With DFT (r2SCAN), we obtain for CaCuP [P6_3/mmc] (-0.5% biaxial strain parallel to (0001)) a volume of 18.3 Å³ per atom.